| Compound | Space group | System | Method | Result |
|---|---|---|---|---|
| Ta2Ga2C | P63/mmc | (0001) surface | r2SCAN+rVV10 | electron work function 4.5 eV |
| AgAuHg2S4SeSi | P21, no. 4 | - | r²SCAN | volumetric mass density 6.45 g/cm3; cohesion energy 2.93 eV per atom |
| (111)-oriented iron monogermanide surface | P4/mmm, no. 123 | - | r²SCAN | γ_surf 0.1 J m⁻² |
| TaNF2 | P-6m2 | - | r2SCAN+rVV10 | shear modulus G 50 GPa; Young's modulus E 120 GPa |